Calculated properties

Within WC, BaNi₂Zn₃ (space group Cmcm, orthorhombic) is found to have a density of states within about 0.4 eV of the Fermi energy of 0.584 states/eV per atom.

Within MACE-MPA-0+D3(BJ) (machine-learned potential), BaPbHgO2Br2 (space group Cm) is found to have a minimum optical phonon frequency ω_min at the Γ point (imaginary modes negative) of 47.32 cm⁻¹.

Within r²SCAN, IrCoRhAl₄ (space group Amm2, orthorhombic) ((001) biaxial strain, ε = +2%) is found to have a distance from aluminum to the furthest atom in its first coordination sphere of 3.130 Å and a strain component in the direction normal to (001) of -1.193 %.

W₃S₂Se₄ (space group P3m1, trigonal) was studied in GFN1-xTB (tight binding) (remark: doubtful: it relaxed to a cell whose proportions differ from the given one's by over 8%), where its volume equals 19 Å3/atom.

CaLaY₂Te₄ (space group Cmmm, orthorhombic) was studied in PET-OMat-S (machine-learned potential), where its volume equals 31 Å3/atom.

Within HSE06, HfPd₉Sn₂ (space group P4/mmm, tetragonal) is found to have a density of states within about 0.4 eV of the Fermi energy of 0.169 states/eV per atom, a G_Hill of 72.42 GPa, a modulus of elasticity (Hill average) of 190.2 GPa, a second-order elastic constant C11 of 245.7 GPa, a second-order elastic constant C12 of 137.3 GPa and a second-order elastic constant C13 of 130.2 GPa.

Ta3VC4 (space group Pm-3m) (-0.8% uniaxial strain along [001]) was studied in r²SCAN, where its crystal density equals 12.48 g/cc, its mean NN distance equals 2.187 Å, its shortest V–neighbor distance in the first coordination shell equals 2.187 Å, its distance from vanadium to the furthest atom in its first coordination sphere equals 2.209 Å and its average Poisson strain equals 0.182 %.

Pb₂CPNIBr (space group Pm, monoclinic) was studied in PBEsol, where its hole effective mass (harmonic mean over directions) equals 0.707 m₀.

La₄AgS₇ (space group C2/m, monoclinic) (biaxially strained by +2.4% in the (010) plane, cell otherwise fixed) was studied in r²SCAN, where its energy difference ΔE with respect to the unstrained lattice equals 11.37 meV/atom and its average in-plane stress (σ_xx + σ_yy)/2 (tensile > 0) equals 2.913 GPa.

Within r²SCAN, ordered In₀.₃₇₅Ga₀.₆₂₅As (space group R3m, rhombohedral) (ordered R3m structure with 38% unlike-atom pairs) is found to have an a-axis length of 4.125 Å, a lattice parameter c of 81.11 Å, a crystal density of 5.388 g/cc and a mean NN distance of 2.485 Å.

HfSSe (space group P6₃mc, hexagonal) was studied in rev-vdW-DF2, where its volume equals 24 Å3/atom.

NbWCu₂Al₄ (space group C2, monoclinic) was studied in BEEF-vdW, where its formation enthalpy equals -0.1 eV/atom.

Within LAK, L12 Pt₃Al ((111) biaxial strain, ε = +1%) is found to have a density of states within about 0.2 eV of the Fermi energy of 0.694 states/eV per atom, a mean Fermi speed of 3.873 10⁵ m/s, an energy difference ΔE with respect to the unstrained lattice of 3.237 meV/atom and an average in-plane stress (σ_xx + σ_yy)/2 (tensile > 0) of 3.371 GPa.

CuSn₂O₃ (space group P4mm, tetragonal) (uniaxial strain ∥ [110]: +0.75%) was studied in r2SCAN+D3(BJ), where its density of states within about 0.4 eV of the Fermi energy equals 0.246 states/eV per atom, its energy difference ΔE with respect to the unstrained lattice equals 0.463 meV/atom and its σ (uniaxial, tension positive) equals 1.400 GPa.

CoPt₃Fe₁₂ (space group P4/mmm, tetragonal) was studied in TM (remark: doubtful: it includes the strain energy of another functional's geometry), where its formation enthalpy equals -0.1 eV/atom.

Na₂AlH₅ (space group P4/mmm, tetragonal) was studied in RPA@r2SCAN, where its formation enthalpy equals -0.2 eV/atom.

Within HSE06, Mn₃Fe (space group P6₃/mmc, hexagonal) is found to have a density of states within about 0.2 eV of the Fermi energy of 0.814 states/eV per atom.

AlB2-type NbB₂ was studied in SG4, where its volume equals 9 Å3/atom.

Within PBEsol, Ag₉Au (space group Pmmm, orthorhombic) (remark: without LO-TO splitting) is found to have a maximum zone-center phonon frequency (no LO-TO splitting) of 177 cm⁻¹.

cubic perovskite KNbO₃ was studied in r²SCAN, where its median optical transition energy equals 5.513 eV.

ZnN (space group F-43m, cubic) (in the unit cell of CoN) was studied in r²SCAN, where its mean NN distance equals 1.827 Å and its avg. NN distance at the Zn site (4 neighbors) equals 1.827 Å.

ordered Si₀.₅Ge₀.₅O₂ (space group I-4, tetragonal) was studied in SevenNet-l3i5 (machine-learned potential), where its volume equals 16 Å3/atom.

CaGd₃Se₄ (space group Cmmm, orthorhombic) was studied in HSE06 (remark: not the ground state), where its magnetic moment per atom equals 2.7 μB/atom.

Within r²SCAN, IrCu₃ (space group C2/m, monoclinic) ((001) biaxial strain, ε = +2%) is found to have an a-axis length of 8.831 Å, a b of 2.671 Å, a lattice parameter c of 4.380 Å, a crystal density of 12.72 g/cc, a mean NN distance of 2.555 Å and a shortest Cu–neighbor distance in the first coordination shell of 2.551 Å.

Within PBEsol+U, AuGaCl4 (space group I-4) is found to have a calculated direct gap E_g,dir of 2.224 eV.

Within r²SCAN, CoNi₇B₄ (space group Cmm2, orthorhombic) is found to have a density of states within about 0.4 eV of the Fermi energy of 0.639 states/eV per atom, a spin polarisation of the electronic states near the Fermi level of -15.10 %, a G_Hill of 115.1 GPa, a modulus of elasticity (Hill average) of 303.0 GPa, a maximum atom-resolved spin moment of 1.348 Bohr magnetons and a Hill-averaged Poisson ratio of 0.316.

Within optB88-vdW, CdSn₄Se₅ (space group I4/m, tetragonal) (remark: doubtful: it includes the strain energy of another functional's geometry) is found to have a formation enthalpy of -0.5 eV/atom.

beta-acetonitrile (C2H3N) (space group Cmc21) (at 2 GPa) was studied in r2SCAN+D4, where its electron effective mass equals 1.03 m₀.

Within rev-vdW-DF2, Pb3Cd2S5 (space group R3m) is found to have a calculated direct gap E_g,dir of 1.085 eV.

Sr₃HfTiMnO₉ (space group P3m1, trigonal) was studied in PBEsol (remark: doubtful), where its hole effective mass (harmonic mean over directions) equals 2.922 m₀.

ZrTe5 (space group Cmcm) (-2% biaxial strain in the (001) plane) was studied in r2SCAN+D3(BJ), where its volume equals 33 Å3/atom.

Within MS-PBEl, Cd₃SbCl₃ (space group Pm, monoclinic) is found to have a volume of 36 Å3/atom.